First-principles data

We ran DFT-r2SCAN on CuTlPO4 (space group C2/c) and found that its bulk modulus K is 30 GPa. When HfIrGa (space group P-62m) is calculated with DFT-r2SCAN, the magnitude of the Ga quadrupole coupling constant is 26.2 MHz and the frequency of the uppermost Ga NQR line is 13.1 MHz. When Mn3CuLa4O12 (space group P-1) is calculated with r2SCAN+U, the second-order elastic constant C11 is 283 GPa, the second-order elastic constant C12 is 115 GPa, the second-order elastic constant C13 is 149 GPa, the second-order elastic constant C22 is 228 GPa, the second-order elastic constant C23 is 114 GPa and the second-order elastic constant C33 is 230 GPa. We ran r2SCAN+U on PuRbCsO3 (space group C2/c) and found that its net spin moment is 0.67 μB per atom.